Calculated properties

Task: estimate the PET-OMAD-S (machine-learned potential) result for W2TiTaSi4C8 (space group Cm).
Answer: bulk modulus 212 GPa

Q: What does DFT-PBEsol give for GaNa4Cl5 (space group C2/m)?
A: The calculated band gap is 3.62 eV.

Task: estimate the MACE-MPA-0 (machine-learned potential) result for Zn4MgSSe4 (space group R3m).
Answer: volume 23.7 Å³/atom

Q: What does DFT-PBEsol give for Au3Ti2 (space group Cmcm) (with the lattice vectors of Ti2Pd3)?
A: The density of states within about 0.2 eV of the Fermi level is 0.624 states/eV per atom, the spin polarisation near the Fermi level is 13.94 % and the largest spin moment on one atom is 0.534 μB.

Q: What does SevenNet-l3i5 (machine-learned potential) give for Ga2Al5Sb7 (space group R3m) (+2% biaxial strain in the (0001) plane)?
A: The volume is 30.9 Å³/atom.

Q: What does DFT-r2SCAN give for AuPtSb2 (space group P-3m1)?
A: The density is 11.75 g/cm³, the mean distance to the nearest neighbour is 2.775 Å, the lattice constant a is 4.305 Å, the lattice constant c is 5.598 Å and the mean distance from the Sb site to its 6 nearest neighbours is 2.857 Å.

Q: What does DFT-r2SCAN give for Pt3PdSi8 (space group Pm-3m)?
A: The density is 7.953 g/cm³, the mean distance to the nearest neighbour is 2.491 Å, the lattice constant a is 5.762 Å and the mean distance from the Si site to its 4 nearest neighbours is 2.495 Å.

Q: What does MACE-MPA-0 (machine-learned potential) give for ZrRe3S4Te4 (space group R3m)?
A: The shear modulus (Hill average) is 21.56 GPa, the Young's modulus (Hill average) is 57.29 GPa, the elastic constant C11 is 108.0 GPa, the elastic constant C12 is 46.96 GPa, the elastic constant C13 is 32.17 GPa and the elastic constant C33 is 74.84 GPa.